Formula; Case; Functional; Remark; C_Q(¹⁷O) [MHz]
melt-quenched amorphous InGaZnO₄ (quench rate 270 K/ps); "O atom (bonded to 4 Zn; 3.42 Å from the defect) at an O vacancy (charge 0; the missing O was bonded to 1 In, 1 Ga and 2 Zn; nearest metals Ga at 1.5 Å, Zn at 1.8 Å, In at 2.3 Å, Zn at 2.6 Å and Ga at 3.4 Å)"; LAK on r2SCAN geometries; "such values missed their lab check; a learned potential made the glass; the structure isn't a minimum in HSE06; includes a lasting rearrangement of the glass"; -1.81